| Crystal | Case | Functional | Remark | Effective phonon energy (charge +2, along the +2/+1 configuration coordinate) [meV] | Effective phonon energy (charge +1, along the +2/+1 configuration coordinate) [meV] |
|---|---|---|---|---|---|
| monoclinic hafnium oxide | complex formed by N at the O position and interstitial H, 3-fold Hf-coordinated O site, mean distance 2.08 Å, total magnetic moment 0 μB for q = +2 and 1 μB for q = +1 | r2SCAN | one charge is never the lowest (negative U); one vibration describes it poorly; such values missed their lab check | 72 | 32 |